| Formula | System | Theory | Remark | Molecular adsorption energy (negative if bound) [eV] |
|---|---|---|---|---|
| amorphous SiO2 with 4.1 OH per nm² | benzaldehyde adsorbed, 1.45 nm² cell | ωB97M-V//r2SCAN+rVV10 | not checked against measurements; one patch of a glass that a learned potential made; the slab has a lower form | -1.31 |
| clean (0001) facet of Ru | (cyclopentadienyl)tris(dimethylamido)hafnium adsorbed on a full inhibitor layer of butylamine (bound by BuNH2 → C4H10N* + ½ H2; 2.5 per nm²), less one molecule per cell,, slab cell with a surface area of 1.57 nm² | optB88-vdW//r2SCAN+rVV10 | not checked against measurements | -1.82 |
| β-Si3N4(0001) slab carrying 6.0 OH and 6.0 NH surface groups per nm² | methoxo(methyl)bis(methylcyclopentadienyl)hafnium adsorbed, slab cell with a surface area of 1.50 nm² | rev-vdW-DF2//r2SCAN+rVV10 | not checked against measurements; the slab has a lower form | -0.97 |
| clean (110) facet of W | MoCl5 adsorbed on a full inhibitor layer of aniline (bound by aniline → C6H6N* + ½ H2; 2.0 per nm²), slab cell with a surface area of 1.48 nm² | rev-vdW-DF2//r2SCAN+rVV10 | not checked against measurements | -3.33 |
| clean (110) facet of Mo | tetrakis(dimethylamido)hafnium adsorbed on a full inhibitor layer of trimethoxy(propyl)silane (bound by Si(nPr)(OMe)3 → SiC5H13O2* + CH2O* + ½ H2; 2.0 per nm²), less one molecule per cell,, slab cell with a surface area of 1.54 nm² | rev-vdW-DF2//r2SCAN+rVV10 | not checked against measurements | -0.59 |
| a-HfO2 with a surface OH coverage of 6.7 per nm² | (cyclopentadienyl)tris(dimethylamido)hafnium adsorbed on a full inhibitor layer of ethanethiol (bound by EtSH + OH* → C2H5S* + H2O; 3.3 per nm²), less one molecule per cell,, slab cell with a surface area of 1.19 nm² | HSE06-D3(BJ)//r2SCAN+rVV10 | not checked against measurements; one patch of a glass that a learned potential made | -1.46 |
| clean TiN(100) surface | N,N-dimethylaniline adsorbed, slab cell with a surface area of 1.16 nm² | optB88-vdW//r2SCAN+rVV10 | not checked against measurements | -1.41 |
| clean (111) facet of Cu | tetrakis(tert-butoxo)hafnium adsorbed on a full inhibitor layer of butylphosphonic acid (bound by BuPO3H2 → PC4H10O3* + ½ H2; 5.4 per nm²), slab cell with a surface area of 1.48 nm² | optB88-vdW//r2SCAN+rVV10 | not checked against measurements | -0.92 |
| a-Al2O3 with a surface OH coverage of 7.2 per nm² | bis(cyclopentadienyl)cobalt adsorbed, slab cell with a surface area of 1.11 nm² | r2SCAN+rVV10 | not checked against measurements; one patch of a glass that a learned potential made; the slab has a lower form | -0.88 |